First-principles data

| crystal | system | method | remark | result |
|---|---|---|---|---|
| the aqueous conversion of [Hf(C6H12NO3)(OH)(H2O)2] (capped octahedral, singlet, ligand bound by 3 alcohol O and 1 amine N) to [Hf(C6H13NO3)(OH)2] (octahedral, singlet, ligand bound by 2 alcohol O, 1 alcohol OH and 1 amine N, protonated at coordinated alcohol O) | balanced by liquid water; ligand, in any protonation state: triethanolamine | LC-ωPBE-D3(BJ)/SMD//B3LYP-D4 with no outer waters | not checked against measurements | standard-state Gibbs free energy change (25 °C) -5.4 kJ/mol |
| pristine TiN(100) | one impact of a neutral 25 eV F atom, incident along the normal, aimed at a point 0.1 Å from the highest Ti atom, on a line that passes 0.10 Å from Ti 0.2 Å below the top and 0.10 Å from N 2.2 Å below the top, slab at 0 K, depths below the host's highest atom, negative above it | r2SCAN molecular dynamics | one trajectory, not a mean | E_kin of the slab at 27.9 fs 8.30 eV; E_kin of the slab at 68.9 fs 9.12 eV; E_kin of the slab at 151.7 fs 7.81 eV |